compound; space group; system; method; dNN(B), bulk, q = -1 [Å]; Löwdin atomic charge on B in the bulk (q = -1) [e]; Hirshfeld magnetic moment of B in the bulk in charge state -1 [μB]
C; Fd-3m; interstitial B at the 90° Shockley partial, Burgers vector 1/6⟨112⟩, line along ⟨110⟩, glide plane (111), core structure: glide set, with the double-period reconstruction, one defect per 10.1 Å of line; r²SCAN; 1.59; -0.04; 0.01